Cs2AsF5 in No. 107 | QSGW | calculated smallest direct gap: 8.806 eV